Computed values

Quantum ESPRESSO (PBE) run on 10 µm film of 4H-polytype AlGaN2 doped to 2 × 10¹⁵ per cm³ finished: breakdown voltage = 2890 V, maximum field strength at breakdown = 3.09 MV/cm, log10 tunneling leakage at breakdown = -2.55 A/cm², ionization threshold energy of holes = 3.69 eV
VASP (PBE) run on 3C-SiC (11 µm thick, doping 7e15 cm⁻³) finished: breakdown voltage = 490 V, maximum field strength at breakdown = 1.09 MV/cm, electric field for an electron ionisation coefficient of 10⁴ cm⁻¹ = 1.08 MV/cm